First-principles data

crystal	symmetry	case	functional	remark	formation energy [eV per atom]	experiment
AuBiTe2	R3m, #160	-	DFT-r2SCAN	doubtful: it includes the strain energy of another functional's geometry	0.05	-
VNbO4	I-4m2, #119	ferromagnetic order	DFT-PBEsol	-	-2.52	-
defect chalcopyrite HgGa2S4	I-4	-	r2SCAN+rVV10	-	-0.72	-
Li2LaIn	Fm-3m, #225	-	DFT-r2SCAN	-	-0.41	-
MoGeSi	Fdd2, #43	-	DFT-PBEsol	-	-0.30	-
Sr3MgO4	P4/mmm, #123	-	DFT-r2SCAN	-	-2.79	-
Cs2Ge2Cl3Br3	P-4m2	-	DFT-PBE	-	-1.28	-
Cu2ScGaO4	P-3m1, #164	-	DFT-PBE	-	-1.81	-
Ta2Nb2TiC5	Cm, #8	-	DFT (LDA)	doubtful: it includes the strain energy of another functional's geometry	-0.74	-
Zr3Ta5C8	R-3m, #166	-	MACE-MPA-0 (machine-learned potential)	-	-0.78	-
NiPdIn2	C2/m, #12	-	PET-OMat-S (machine-learned potential)	-	-0.33	-
PtPb4C4Sn	P3m1, #156	-	PET-OMat-S (machine-learned potential)	-	1.11	-
BiAlO3	I4/mcm	-	DFT-r2SCAN	-	-2.23	-
PbSi3CGe3	Pmm2, #25	-	SCAN	doubtful: it includes the strain energy of another functional's geometry	0.29	-
ThNi2Si2	I4/mmm, #139	-	PET-OMat-S (machine-learned potential)	-	-0.85	-
SrMn2P2O10	Fddd	-	PBE+U	-	-2.46	-
Pd5AuSn2	Amm2, #38	-	SevenNet-0 (machine-learned potential)	-	-0.44	-
SiO2	I41/amd	-	DFT (LDA)	doubtful: it includes the strain energy of another functional's geometry	-2.97	SiO2 (phase not stated): formation enthalpy -908.3 kJ/mol (298 K)
Pt3Zn3AlSn	Amm2, #38	-	PW91	doubtful: it includes the strain energy of another functional's geometry	-0.43	-
NaLiBi2F12	R-3m, #166	-	rSCAN	doubtful: it includes the strain energy of another functional's geometry	-2.33	-
ZrMo2ReS8	P3m1, #156	-	optB88-vdW	doubtful: it includes the strain energy of another functional's geometry	-0.99	-
Sc3In2N5	R-3m, #166	-	DFT-PBEsol	-	-1.16	-
ScInAlN3	P3m1, #156	-	DFT-PBEsol	-	-1.01	-
gamma-GeTe	Pnma	-	r2SCAN+rVV10	doubtful: it includes the strain energy of another functional's geometry	-0.02	GeTe (R3m): formation enthalpy -7.8 kcal/mol, or -0.169 eV/atom (298 K)